Calculated properties

crystal; symmetry; system; functional; remark; energy per atom referenced to the P-31m-ordered phase with 67% unlike pairs [meV/atom]
Li2TeF6; P312; -; WC; doubtful: it includes the strain energy of another functional's geometry; 52.05
Li2TeCl6; P-31m; P-31m chemical order, 33% hetero-pairs; r2SCAN; doubtful: it includes the strain energy of another functional's geometry; 402.0